Calculations on KLi2P (R-3m) with r2SCAN meta-GGA yield an E_form of -0.67 eV atom⁻¹.
Calculations on CuLi (Pm-3m) with BEEF-vdW (remark: without LO-TO splitting) yield a highest optical phonon frequency at Γ of 326 cm^-1.